First-principles data

Calculations on Zr2Pt3Si4 (Cmce) with SevenNet-l3i5 (machine-learned potential) (remark: without LO-TO splitting) yield a highest phonon wavenumber at q = 0 (without LO–TO splitting) of 378 1/cm.
Calculations on GaGe$_2$Sb (I-42d, #122) with PET-OMat-S (machine-learned potential) (remark: without LO-TO splitting) yield a highest phonon wavenumber at q = 0 (without LO–TO splitting) of 253 1/cm.